Simulation summary

Within r2SCAN+rVV10, the (101) surface plane of Bi<sub>2</sub>O<sub>2</sub>Se (bismuth oxyselenide) in #139 (slab thickness = 3.7 Å) is found to have an E<sub>vac</sub> − E<sub>VBM</sub> of 5.26 eV. When Bi2O2Se (I4/mmm) is measured, the ionisation energy is 5.1 eV (n-type, valence band level).
A sheet of HfSSe in #164 (2-layer-thick film) was studied in PBE+D3(BJ), where its electron affinity (EA) equals 5.04 eV.
Within PBEsol, the (110) surface plane of D03 Fe<sub>3</sub>Ga (slab thickness = 4.0 Å) is found to have an average nearest-neighbor distance of 2.403 Å, a height difference between the highest and lowest nuclei in the film of 2.732 Å and a shortest interatomic contact of 2.367 Å.
The (11-20) surface of TiAs in P63/mmc (3.6 Å film) was studied in PBE, where its average nearest-neighbor distance equals 2.508 Å, its height difference between the highest and lowest nuclei in the film equals 2.451 Å and its shortest interatomic contact equals 2.508 Å.
Gallium-site germanium in ordered Al<sub>0.5</sub>Ga<sub>0.5</sub>N in #166 (dopant: Ge, 6.25%) was studied in r2SCAN, where its unit-cell parameter a equals 2.926 Å, its c equals 14.35 Å, its mean dopant–neighbour distance over the 6 closest atoms equals 2.099 Å and its per-atom volume change ΔV/V<sub>0</sub> equals 0.674 %.
The (11-20) surface plane of ordered MgSe<sub>0.25</sub>Te<sub>0.75</sub> in #156 (slab thickness = 6.8 Å) was studied in r2SCAN+rVV10 (remark: doubtful: it includes the strain energy of another functional's geometry), where its E<sub>surf</sub> equals 0.46 J/m2.
Within RPBE, the (10-10) surface of L11 NiCu in R-3m (5.0 Å film) is found to have a magnetic moment of 0.19 μB per atom.
The (100) surface of ZrO2 in Pca21 (5.3 Å film) was studied in MACE-MPA-0+D3(BJ) (machine-learned potential) (remark: doubtful: the cells may differ in a second way, such as a distortion that only some of them made, so their differences needn't come from the stated change), where its E<sub>surf</sub> equals 1.28 J/m2. As measured, ZrO2 (monoclinic, P21/c) has a mean surface energy of 3.4 J/m² (surface enthalpy, anhydrous surface, averaged over facets, calorimetry on nanoparticles).
The (001) surface plane of Zr<sub>3</sub>CN<sub>2</sub> in #71 (slab thickness = 19.5 Å) was studied in PBEsol, where its electron work function equals 2.55 eV.
Chlorine-site sulfur in a sheet of YCl (yttrium monochloride) (dopant: S, 5.56%) was studied in PBEsol (remark: doubtful), where its electron work function equals 4.54 eV.
Within PET-OMat-S (machine-learned potential), the (100) surface plane of CoPtGeSi in #4 (slab thickness = 9.6 Å) is found to have an E<sub>surf</sub> of 0.65 J/m2.
Within MACE-MPA-0 (machine-learned potential), the (100) surface plane of CoCu<sub>2</sub> in #12 (slab thickness = 18.4 Å) is found to have an E<sub>surf</sub> of 1.77 J/m2.
Within LAK, ordered ZnSe<sub>0.5</sub>Te<sub>0.5</sub> in #156 is found to have a hole effective mass m<sub>h</sub>* harmonically averaged over directions of 0.306 m0.
The (11-20) surface of Al2PAs in R3m (9.9 Å film) was studied in PBE0@PBE, where its calculated bandgap equals 2.13 eV.
Within PET-OMAD-S (machine-learned potential), tin-site germanium (site 1 of 2) in HfSn<sub>2</sub>SiO<sub>8</sub> in #35 (1-in-8 replacement) is found to have a substitution energy of 0.37 eV.
Within PET-MAD-S 1.6 (machine-learned potential), MgCdGe<sub>2</sub>P<sub>4</sub> in #82 is found to have a formation energy per atom of -0.28 eV per atom.